When the (132) surface plane of Au5Sc4Zr (P4/m, tetragonal) is calculated with r2SCAN, the vacuum work function is 3.53 eV.

We ran r²SCAN+D4 on the (0001) surface plane of Bi2Cd5 (R-3m, rhombohedral) and found that its vacuum work function is 4.12 eV.